DFT results

- Na2Sb2HTe2O12F in Imm2, #44: HSEsol calculated minimum direct band gap 3.39 eV, calculated E_gap with SO coupling 3.16 eV, mass density 4.89 g/cm³, energy above the lowest-energy combination of other phases 14 meV per atom